DFT results

Crystal	Symmetry	System	Functional	Remark	Result
Ba2SnPbO6	P4/mmm	under an applied pressure of 4 GPa	DFT-PBEsol	doubtful	near-Fermi-level density of states (DOS, window half-width ≈ 0.2 eV) 0.031 states/eV per atom
ordered In0.75Ga0.25Sb	R3m	-	PET-OMat-S (machine-learned potential)	-	compression modulus 38 GPa
SiSeH2	P4/mmm	-	DFT-PBEsol	without LO-TO splitting	highest Γ-point phonon frequency 1488 1/cm
Ge2N2O	Cmc21	-	MACE-MPA-0 (machine-learned potential)	-	compression modulus 81 GPa